WC-type niobium mononitride [P-6m2], vanadium-for-niobium substitution, 1 in 18
functional: DFT-PBEsol
D(E) averaged from about 0.4 eV below to about 0.4 eV above EF: 0.138 states/eV per atom

NbS2 [P63/mmc], neutral Nb vacancy, 24-atom cell
functional: PBE+D3(BJ)
D(E) averaged from about 0.4 eV below to about 0.4 eV above EF: 0.615 states/eV per atom

C40 tantalum disilicide [P6_222], gallium-for-silicon substitution (GaSi), 16.7% Ga
functional: DFT-PBEsol
D(E) averaged from about 0.4 eV below to about 0.4 eV above EF: 0.250 states/eV per atom

Hf3C2N [I4/mmm], Zr substituting for Hf (next to 2 C and 4 N), 1 in 15
functional: DFT-PBE
D(E) averaged from about 0.4 eV below to about 0.4 eV above EF: 0.199 states/eV per atom

ordered Ta0.75Nb0.25SiC2 [I-4m2], neutral vacant tantalum site (VTa) (site 2 of 2), 32-atom cell
functional: DFT-PBE
D(E) averaged from about 0.4 eV below to about 0.4 eV above EF: 0.343 states/eV per atom

Mo2AlW3N6 [Cm], neutral vacant molybdenum site (VMo) (site 2 of 2), 36-atom cell
functional: DFT-PBE
D(E) averaged from about 0.4 eV below to about 0.4 eV above EF: 0.347 states/eV per atom

NbTiS4 [P-1]
functional: rev-vdW-DF2
D(E) averaged from about 0.4 eV below to about 0.4 eV above EF: 0.439 states/eV per atom

NiPtSi [F-43m]
functional: DFT-PBEsol
D(E) averaged from about 0.4 eV below to about 0.4 eV above EF: 0.440 states/eV per atom

Tc2ThSi2 [I4/mmm], under +1.6% of biaxial strain in the (001) plane (on the ordered crystal's own axes)
functional: AM05
D(E) averaged from about 0.4 eV below to about 0.4 eV above EF: 0.861 states/eV per atom

ordered Sn0.5Ge0.5Se2 [P-3m1]
functional: vdW-DF-C09
remark: doubtful
D(E) averaged from about 0.4 eV below to about 0.4 eV above EF: 0.228 states/eV per atom

Nb2GaC MAX phase [P63/mmc], neutral Ga interstitial, 32-atom cell
functional: DFT-PBEsol
D(E) averaged from about 0.4 eV below to about 0.4 eV above EF: 0.397 states/eV per atom

Ni2LaSi2 [Fmmm]
functional: revPBE
remark: doubtful
D(E) averaged from about 0.4 eV below to about 0.4 eV above EF: 0.717 states/eV per atom

ordered Ta0.5Nb0.5Al3 [C2/m]
functional: DFT (LDA)
D(E) averaged from about 0.4 eV below to about 0.4 eV above EF: 0.168 states/eV per atom

Re4As6S3 [R3m]
functional: DFT (LDA)
remark: doubtful
D(E) averaged from about 0.4 eV below to about 0.4 eV above EF: 0.099 states/eV per atom

NiPt2CoFe4 [Cm], silver-for-platinum substitution (AgPt) (next to 8 Fe, 2 Ni and 2 Pt), 25% Ag
functional: DFT (LDA)
D(E) averaged from about 0.4 eV below to about 0.4 eV above EF: 0.944 states/eV per atom
spin polarization near the Fermi level: -34.43 %
net spin magnetic moment per cell: 26.36 μ_B
highest spin moment of any atom: 2.715 μ_B

rock-salt InN [Fm-3m], neutral C interstitial, 32-atom cell
functional: PBE+D4
remark: doubtful
D(E) averaged from about 0.4 eV below to about 0.4 eV above EF: 0.130 states/eV per atom

NbTi3N4 [Cmmm], carbon-for-nitrogen substitution (CN) (next to 1 Nb and 5 Ti), 12.5% C
functional: DFT-PBEsol
D(E) averaged from about 0.4 eV below to about 0.4 eV above EF: 0.390 states/eV per atom

Al4TaTi [Imma], neutral vacant titanium site (VTi), 24-atom cell
functional: DFT-PBEsol
D(E) averaged from about 0.4 eV below to about 0.4 eV above EF: 0.427 states/eV per atom

Al2Nb3HfC2 [P3m1], tantalum-for-niobium substitution (TaNb) (site 2 of 3), 1 in 12
functional: AM05
D(E) averaged from about 0.4 eV below to about 0.4 eV above EF: 0.346 states/eV per atom

In7Au4Sb [Amm2], neutral antisite gold on the indium sublattice (AuIn) (site 3 of 5), 24-atom cell
functional: LAK
D(E) averaged from about 0.4 eV below to about 0.4 eV above EF: 0.312 states/eV per atom

ordered Hf0.5Zr0.5Si2 [F222]
functional: DFT-PBEsol
D(E) averaged from about 0.4 eV below to about 0.4 eV above EF: 0.326 states/eV per atom

TaNb2Si6 [C222]
functional: BLYP
D(E) averaged from about 0.4 eV below to about 0.4 eV above EF: 0.313 states/eV per atom

TiW2NbO8 [Pmmm]
functional: rSCAN
D(E) averaged from about 0.4 eV below to about 0.4 eV above EF: 0.478 states/eV per atom

L12 InAg3, zinc-for-indium substitution (ZnIn), 1 in 8
functional: DFT (LDA)
D(E) averaged from about 0.4 eV below to about 0.4 eV above EF: 0.301 states/eV per atom

TiCu [P-6m2], neutral Cu vacancy, 36-atom cell
functional: DFT-PBE
D(E) averaged from about 0.4 eV below to about 0.4 eV above EF: 1.026 states/eV per atom

ordered Zr0.25Ti0.75Si [Pm]
functional: vdW-DF-cx
D(E) averaged from about 0.4 eV below to about 0.4 eV above EF: 0.373 states/eV per atom

TaNb3P4 [Pmm2]
functional: revTPSS
D(E) averaged from about 0.4 eV below to about 0.4 eV above EF: 0.310 states/eV per atom

Li2AgAl [F-43m], Zn substituting for Al, 1 in 8
functional: DFT (LDA)
D(E) averaged from about 0.4 eV below to about 0.4 eV above EF: 0.327 states/eV per atom

tantalum(IV) selenide [P6_3/mmc], neutral vacant tantalum site (VTa), 24-atom cell
functional: PBE+D3(BJ)
D(E) averaged from about 0.4 eV below to about 0.4 eV above EF: 0.579 states/eV per atom

MnP-type nickel monosilicide [Pnma]
functional: DFT-PBEsol
D(E) averaged from about 0.4 eV below to about 0.4 eV above EF: 0.266 states/eV per atom

4H-elemental silver, substitutional cadmium (CdAg) (site 2 of 2), 1 in 36
functional: DFT (LDA)
D(E) averaged from about 0.4 eV below to about 0.4 eV above EF: 0.265 states/eV per atom

RuZr2C [P6_3/mmc]
functional: DFT-PBEsol
D(E) averaged from about 0.4 eV below to about 0.4 eV above EF: 0.615 states/eV per atom